Zr2Te3 [R-3], (2-1-13) facet
functional: r2SCAN+rVV10
γ_surf: 0.67 J/m^2

NbTi3C2N2 [P4/mmm], spin-orbit: if heavy
functional: isotropic Eliashberg theory in r2SCAN
r2SCAN superconducting transition temperature from isotropic Eliashberg theory including any spin-orbit correction: 8.2 K